DFT results

compound & space group & method & F 2p electron count per atom (filled states) & mean energy of the filled fluorine 2p states measured from the valence band edge [eV] \\
\hline
C28H14F10N4 & No. 2 & r²SCAN+rVV10 & 5.2 & -6.77 \\